Simulation summary

α-cristobalite SiO2(101) surface with 4.9 single silanol groups per nm², band of the torsion of OH bonded to Si (one mode per cell) at the reacting site before the step Hf-O-H* + AlMe3 → Hf-O-AlMe2* + CH4 (earlier: HfCl4 binds at O-H and loses Cl as HCl, then H2O replaces the grafted group's Cl with OH, releasing HCl (three times)), 1.6 nm² cell
functional: rev-vdW-DF2
remark: such values missed their lab check in r2SCAN+rVV10
harmonic wavenumber: 799 cm-1